Calculated properties

When Lu2WRu6Sn3 (Immm) is calculated with r²SCAN, the volume is 16.6 Å³/atom. When monoclinic Mo2O5 (dimolybdenum pentoxide) (C2/c, No. 15) is calculated with PBE0, the volume is 15.0 Å³/atom. We ran r²SCAN on orthorhombic BaCoN (Cmcm, No. 63) and found that its volume is 20.6 Å³/atom. We ran r²SCAN on monoclinic Ge4O7 (P2_1/c, No. 14) and found that its volume is 10.5 Å³/atom. When orthorhombic Ni2GaAs (Pmn2_1, No. 31) is calculated with r²SCAN, the volume is 13.4 Å³/atom. When tetragonal ordered Ge0.5Si0.5O2 (I-4, No. 82) is calculated with r²SCAN, the volume is 15.3 Å³/atom. We ran r²SCAN+rVV10 on trigonal CdAl3Sb5 (P3m1, No. 156) and found that its volume is 30.2 Å³/atom. When rhombohedral Ca3Ru (R-3m, No. 166) is calculated with r²SCAN, the volume is 36.1 Å³/atom.